Simulation summary

When the point defect V_Zn in zinc(II) oxide (charge +1, spin 3/2, about C3v symmetry, nucleus: Zn with 4 O at 1.96 to 1.98 Å, 3.58 Å from the atom with the most spin, mean of 3 alike) is calculated with r2SCAN on HSE06 geometries (remark: the isotropic part lacks core polarization), the isotropic hyperfine coupling constant of ⁶⁷Zn is -1.49 MHz and the ⁶⁷Zn dipolar hyperfine coupling T (A∥ = a_iso + 2T) is 0.10 MHz.
We ran HSE06 on Si_Ga–V_Ga in monoclinic IGZO (space group P2/m, #10) (Ga and Zn ordered in rows, charge -1, spin 1/2, about C1 symmetry, nucleus: Zn with 4 O at 1.91 to 2.01 Å, 2.27 Å from the atom with the most spin) (remark: this charge is never the stable one; the isotropic part lacks core polarization) and found that its isotropic hyperfine coupling constant of ⁶⁷Zn is -29.4 MHz and its ⁶⁷Zn dipolar hyperfine coupling T (A∥ = a_iso + 2T) is 3.50 MHz.